Computed values

With DFT-r2SCAN, we obtain for cubic K (potassium) (#229) an electron-phonon mass enhancement parameter λ of 0.099 and a mean free path of electrons at room temperature of 68.30 nm. Experimentally, it has an electron–phonon coupling constant of 0.11 (point-contact (transport-like) lambda, free-electron model, point-contact spectroscopy).
With DFT-PBEsol, we obtain for Ga2AlPN2 (I-4m2) a bulk elastic modulus of 143 GPa.